* MnNi3Pt4 (I4/mmm): r²SCAN shear modulus G 95 GPa, Young's modulus of elasticity 248 GPa
* ZnHfN2 (P3m1): DD-RSH-CAM with spin-orbit coupling theoretical bandgap difference (lowest direct − fundamental, DD-RSH-CAM) 0.30 eV
* Y8Rh5O8(OH)4Se4S4 (P2/m): r2SCAN+D4 theoretical energy gap 0.00 eV
* Li2SrSiO4 (P3121): r2SCAN+U, at the ground state's structure estimated energy separation from the Ce³⁺ 5d state to the conduction band minimum 1.27 eV
* GaTi4Se4S4 (F-43m): r²SCAN net magnetization 0.00 μB/atom
* TbNiP (P63/mmc): r²SCAN K_0 135 GPa
* W8TcSi (Pmma): r²SCAN net magnetization 0.00 μB/atom
* Cd2(SO4)S (I-42d): HSE theoretical E_g (direct) 4.11 eV, theoretical E_g^SOC 4.10 eV, ρ 3.98 g/cc, E_compound − E_competing phases 39 meV atom⁻¹
* Pb3O4 (Pbam): HSE theoretical E_g (direct) 2.65 eV, theoretical E_g^SOC 2.00 eV, ρ 9.31 g/cc, E_compound − E_competing phases 54 meV atom⁻¹; vs lab value: Pb3O4 (P42/mbc): band gap = 2.1 eV (n-type); Pb3O4 (minium, P42/mbc): density = 8.92 g/cm³
* Mo6Ni3GeN2 (C2): r²SCAN net magnetization 0.00 μB/atom
* cubic antiperovskite Li3OCl (210): r²SCAN surface formation energy 0.71 J m-2
* GaAlAs2 (Pna21): r²SCAN cell volume per atom 22.8 A^3/atom
* K7NaSn8O12 (R3): HSE heat of formation -1.42 eV per atom
* CsNb3O8 (001) (Pnma): the study of adsorption in HSE06 (starting from r2SCAN's structures) OH adsorption energy (HSE06) 2.46 eV
* BaNi2P4 (100) (Cccm), spin-restricted: GGA-PBEsol electron work function 3.96 eV
* MnCo4Al5 (105) (P4/mmm): r²SCAN electron work function 4.70 eV
* NaTl4In5Se10 (0001) (R-3m): r2SCAN+rVV10 (remark: may be polar) surface formation energy 0.70 J m-2
* BaSi3O7 (Ama2): r²SCAN heat of formation -3.12 eV per atom
* SrMg6Zn3 (P21/m): r²SCAN ρ 3.23 g/cc, E_compound − E_competing phases 30 meV atom⁻¹, cohesive energy (E_coh) 1.75 eV per atom, density of states at the Fermi level 0.38 per eV per atom
* Ti2Ni3Pd3 (P63/mmc): r²SCAN ρ 9.29 g/cc, E_compound − E_competing phases 74 meV atom⁻¹, cohesive energy (E_coh) 4.94 eV per atom, density of states at the Fermi level 0.20 per eV per atom
* GeSi4As (R-3m): r2SCAN+rVV10 net magnetization 0.00 μB/atom
* Fe8Ga (P-3m1), (01-13) surface: r²SCAN surface formation energy 2.33 J m-2
* Y2Te3 (R-3m), elements: metals: r²SCAN (remark: another defect is cheaper) minimum anti-site pair energy 5.33 eV
* CsTh2Sb3 (P-3m1): r²SCAN ρ 6.76 g/cc, E_compound − E_competing phases 11 meV atom⁻¹, cohesive energy (E_coh) 4.34 eV per atom